With r²SCAN, we obtain for an O vacancy near the interface between monoclinic HfO2(001) and amorphous SiO2, HfO2 on top (1.9 Å into the amorphous SiO2 from interface 2, at a site bonded to 2 Si) (remark: one site in one model; a nearby site is lower; a lower state of another sort isn't counted; the same calculation in HSE06 missed its lab check) a CTL (+2/0) relative to the m-HfO2 VBM of 1.71 eV.